r2SCAN run on BaInGa2Sn [Imm2, No. 44] finished: average Ba Bader charge = 1.28 e, average In Bader charge = -0.10 e, average Ga Bader charge = -0.30 e, average Sn Bader charge = -0.59 e
r2SCAN+U run on MgFeCrO4 [Imma, No. 74] finished: average Mg Bader charge = 1.75 e, average Fe Bader charge = 1.91 e, average Cr Bader charge = 1.86 e, average O Bader charge = -1.38 e
r2SCAN run on Cr3CoP4 [Pm, No. 6] finished: average Cr Bader charge = 0.98 e, average Co Bader charge = 0.29 e, average P Bader charge = -0.81 e
r2SCAN+rVV10 run on ZrBi4 [I-42m, No. 121] finished: average Zr Bader charge = 1.37 e, average Bi Bader charge = -0.34 e
r2SCAN+rVV10 run on ReSeS [P-1, No. 2] finished: average Re Bader charge = 0.98 e, average Se Bader charge = -0.42 e, average S Bader charge = -0.56 e
r2SCAN run on SrPd4BiAs2 [P4/mmm, No. 123] finished: average Sr Bader charge = 1.44 e, average Pd Bader charge = -0.32 e, average Bi Bader charge = 0.45 e, average As Bader charge = -0.31 e
r2SCAN run on Na2Ti3O7 [P2_1/m, No. 11] finished: average Na Bader charge = 0.89 e, average Ti Bader charge = 2.30 e, average O Bader charge = -1.24 e
r2SCAN run on TlSr2CaCu2O7 [P4/mmm] finished: average Tl Bader charge = 1.38 e, average Sr Bader charge = 1.61 e, average Ca Bader charge = 1.58 e, average Cu Bader charge = 1.19 e, average O Bader charge = -1.22 e
r2SCAN+rVV10 run on Ba2Au4InBi3 [P-4m2] finished: average Ba Bader charge = 1.33 e, average Au Bader charge = -0.83 e, average In Bader charge = 0.33 e, average Bi Bader charge = 0.11 e
r2SCAN run on Mg3PdAg [Cmcm, No. 63] finished: average Mg Bader charge = 1.43 e, average Pd Bader charge = -2.47 e, average Ag Bader charge = -1.82 e
r2SCAN run on SrLaAu [Cmcm, No. 63] finished: average Sr Bader charge = 1.30 e, average La Bader charge = 0.36 e, average Au Bader charge = -1.66 e
r2SCAN run on BaAg2Ga2 [I4/mmm, No. 139] finished: average Ba Bader charge = 1.28 e, average Ag Bader charge = -0.46 e, average Ga Bader charge = -0.17 e